crystal; symmetry; functional; average Nb Bader charge [e]; average Ge Bader charge [e]; average As Bader charge [e]
Nb5Ge2As; I4/mcm, tetragonal; r²SCAN; 0.75; -1.15; -1.43